DFT results

In<sub>8</sub>Al<sub>2</sub>P<sub>8</sub>BiSb (space group Pm, #6), +2% equibiaxial strain in (010) by vdW-DF2 -> strain energy E<sub>s</sub> 6.721 meV atom⁻¹, direction-averaged in-plane stress σ<sub>ip</sub> (positive for tension) 1.785 GPa
Pd<sub>6</sub>Se (space group R-3m, #166), +2% axial strain in the [1-100] direction by DFT-r2SCAN -> strain energy E<sub>s</sub> 0.004 meV atom⁻¹, σ<sub>uniaxial</sub> (tensile > 0) 0.012 GPa
antiperovskite SnBa<sub>3</sub>O, +1.5% equibiaxial strain in (001) by SCAN+rVV10 -> strain energy E<sub>s</sub> 3.938 meV atom⁻¹, direction-averaged in-plane stress σ<sub>ip</sub> (positive for tension) 1.342 GPa
Zn<sub>3</sub>Be<sub>2</sub>S<sub>5</sub> (space group R3m, #160), +1.2% axial strain in the [0001] direction by DFT-PBEsol -> strain energy E<sub>s</sub> 1.065 meV atom⁻¹, σ<sub>uniaxial</sub> (tensile > 0) 1.767 GPa
SC16 GaAs (space group Pa-3), -3% uniaxial strain along [111] by DFT-HSE06 -> strain energy E<sub>s</sub> 7.775 meV atom⁻¹, σ<sub>uniaxial</sub> (tensile > 0) -3.906 GPa
Cr<sub>7</sub>Ge (space group Pm-3, #200), +1% equibiaxial strain in (111) by PET-OMat-S (machine-learned potential) -> strain energy E<sub>s</sub> 2.460 meV atom⁻¹, direction-averaged in-plane stress σ<sub>ip</sub> (positive for tension) 3.262 GPa
SnMg<sub>6</sub>O<sub>8</sub> (space group Fm-3m, #225), -0.75% equibiaxial strain in (001) by DFT-r2SCAN -> strain energy E<sub>s</sub> 1.125 meV atom⁻¹, direction-averaged in-plane stress σ<sub>ip</sub> (positive for tension) -2.100 GPa
AlGaRh<sub>2</sub>Fe<sub>2</sub>Ti<sub>2</sub> (space group P-4m2, #115), +6.75% shear deformation between [100] and [001] by DFT-HSE06 -> strain energy E<sub>s</sub> 29.02 meV atom⁻¹, shear stress σ<sub>s</sub> 10.75 GPa
Bi<sub>3</sub>SbV<sub>4</sub>O<sub>16</sub> (space group P2, #3), +1.6% equibiaxial strain in (100) by PET-OMat-S (machine-learned potential) -> strain energy E<sub>s</sub> 2.225 meV atom⁻¹, direction-averaged in-plane stress σ<sub>ip</sub> (positive for tension) 1.527 GPa
Zn<sub>5</sub>Cd<sub>3</sub>S<sub>6</sub>Te<sub>2</sub> (space group P3m1, #156), +1.6% equibiaxial strain in (0001) by SevenNet-0+D3(BJ) (machine-learned potential) -> strain energy E<sub>s</sub> 3.568 meV atom⁻¹, direction-averaged in-plane stress σ<sub>ip</sub> (positive for tension) 1.477 GPa
NbHf<sub>3</sub>CN<sub>3</sub> (space group Amm2, #38), -1.5% biaxial strain parallel to (001), zero out-of-plane strain by PET-OMAD-S (machine-learned potential) -> strain energy E<sub>s</sub> 11.28 meV atom⁻¹, direction-averaged in-plane stress σ<sub>ip</sub> (positive for tension) -10.95 GPa
Zr<sub>5</sub>RuN<sub>5</sub> (space group C2/m, #12), -1.5% axial strain in the [100] direction by DFT-r2SCAN (remark: doubtful) -> strain energy E<sub>s</sub> 1.682 meV atom⁻¹
GaAlBi2 (space group Pmm2), -1.5% biaxial strain in the (001) plane by DFT-r2SCAN (remark: doubtful) -> strain energy E<sub>s</sub> 3.087 meV atom⁻¹
Pt<sub>2</sub>PuSi<sub>2</sub> (space group P4/nmm, #129), +1.5% equibiaxial strain in (001) by PET-OMat-S (machine-learned potential) (remark: not the ground state) -> strain energy E<sub>s</sub> 3.329 meV atom⁻¹, direction-averaged in-plane stress σ<sub>ip</sub> (positive for tension) 1.896 GPa
Mn2Ga5 (space group P4/mbm), +3.6% biaxial strain in the (110) plane, other dimensions held by MACE-MPA-0 (machine-learned potential) -> strain energy E<sub>s</sub> 21.00 meV atom⁻¹, direction-averaged in-plane stress σ<sub>ip</sub> (positive for tension) 5.529 GPa
AlGa<sub>6</sub>N<sub>3</sub>As<sub>4</sub> (space group Imm2, #44), +1.12% shear deformation between [010] and [001] by DFT-r2SCAN -> strain energy E<sub>s</sub> 0.469 meV atom⁻¹, shear stress σ<sub>s</sub> 0.789 GPa
PdCo<sub>5</sub>Fe (space group R3m, #160), -0.8% axial strain in the [11-20] direction by EAM (force field) -> strain energy E<sub>s</sub> 0.345 meV atom⁻¹, σ<sub>uniaxial</sub> (tensile > 0) -1.182 GPa
AlPt<sub>2</sub>Ti (space group P4/mmm, #123), -2% equibiaxial strain in (001) by DFT-r2SCAN (remark: doubtful) -> strain energy E<sub>s</sub> 7.177 meV atom⁻¹
MgB<sub>4</sub> (space group Pnma, #62), +3.6% equibiaxial strain in (001) by PET-OMat-S (machine-learned potential) -> strain energy E<sub>s</sub> 20.35 meV atom⁻¹, direction-averaged in-plane stress σ<sub>ip</sub> (positive for tension) 9.789 GPa
AgAu<sub>8</sub> (space group I4/mmm, #139), -1% axial strain in the [110] direction by DFT-PBEsol (remark: doubtful: the k-mesh, or the interpolation on it, may be too coarse) -> strain energy E<sub>s</sub> 0.882 meV atom⁻¹, σ<sub>uniaxial</sub> (tensile > 0) -1.679 GPa
BiHfMg<sub>2</sub>O<sub>6</sub> (space group R3, #146), +2.4% biaxial strain parallel to (0001), zero out-of-plane strain by DFT-r2SCAN (remark: doubtful) -> strain energy E<sub>s</sub> 14.63 meV atom⁻¹
Sn<sub>2</sub>TiWSe<sub>8</sub> (space group C2/m, #12), -0.5% equibiaxial strain in (001) by MACE-MPA-0 (machine-learned potential) -> strain energy E<sub>s</sub> 0.236 meV atom⁻¹, direction-averaged in-plane stress σ<sub>ip</sub> (positive for tension) -0.287 GPa
BiIn<sub>2</sub>Sb (space group P2<sub>1</sub>/m, #11), +0.75% equibiaxial strain in (100) by MACE-MPA-0 (machine-learned potential) -> strain energy E<sub>s</sub> 0.528 meV atom⁻¹, direction-averaged in-plane stress σ<sub>ip</sub> (positive for tension) 0.361 GPa
Zn<sub>4</sub>RhIrSr<sub>2</sub> (space group Amm2, #38), +3.38% shear deformation between [001] and [100] by PET-MAD-S 1.6 (machine-learned potential) -> strain energy E<sub>s</sub> 1.537 meV atom⁻¹, shear stress σ<sub>s</sub> 0.662 GPa
Ga<sub>5</sub>CoU (space group P4/mmm, #123), +1% axial strain in the [001] direction by PET-OMat-S (machine-learned potential) -> strain energy E<sub>s</sub> 0.755 meV atom⁻¹, σ<sub>uniaxial</sub> (tensile > 0) 1.373 GPa
Ni<sub>9</sub>Pt<sub>2</sub>Co (space group P-3m1, #164), -1% equibiaxial strain in (0001) by EAM (force field) -> strain energy E<sub>s</sub> 2.806 meV atom⁻¹, direction-averaged in-plane stress σ<sub>ip</sub> (positive for tension) -4.103 GPa
tetragonal CdCu<sub>2</sub>GeSe<sub>4</sub>, -1.5% equibiaxial strain in (100) by SOGGA -> strain energy E<sub>s</sub> 2.130 meV atom⁻¹, direction-averaged in-plane stress σ<sub>ip</sub> (positive for tension) -0.984 GPa
YSc2Al2N5 (space group R3m), -1% biaxial strain in the (0001) plane by DFT-PBEsol -> strain energy E<sub>s</sub> 3.475 meV atom⁻¹, direction-averaged in-plane stress σ<sub>ip</sub> (positive for tension) -5.107 GPa
SnAuCo<sub>2</sub> (space group P4/mmm, #123), +2% equibiaxial strain in (100) by PET-OMat-S (machine-learned potential) -> strain energy E<sub>s</sub> 7.931 meV atom⁻¹, direction-averaged in-plane stress σ<sub>ip</sub> (positive for tension) 4.082 GPa
Sc<sub>2</sub>GaN<sub>3</sub> (space group Cmcm, #63), -3% equibiaxial strain in (100) by DFT-r2SCAN -> strain energy E<sub>s</sub> 18.81 meV atom⁻¹, direction-averaged in-plane stress σ<sub>ip</sub> (positive for tension) -7.663 GPa
TiBaS<sub>4</sub> (space group C2/c, #15), -2% equibiaxial strain in (100) by MACE-MPA-0 (machine-learned potential) -> strain energy E<sub>s</sub> 4.323 meV atom⁻¹, direction-averaged in-plane stress σ<sub>ip</sub> (positive for tension) -1.289 GPa
AlInAs<sub>2</sub> (space group P3m1, #156), -2% equibiaxial strain in (11-20) by PET-OMAD-S (machine-learned potential) -> strain energy E<sub>s</sub> 6.954 meV atom⁻¹, direction-averaged in-plane stress σ<sub>ip</sub> (positive for tension) -2.179 GPa